Simulation summary

Compound & Case & Functional & Remark & ΔSBH for electrons (doped − undoped) [eV] \\
\hline
As in place of Si at the interface of CoSi2(110) on Si(110) & 1.59×10¹⁴ per cm² & HSE06 & an idealized interface; the same calculation in r2SCAN failed its lab check & -0.20 \\